Q: What does r2SCAN give for SrCdSb2 in P4/nmm?
A: The theoretical band gap is 0.00 eV.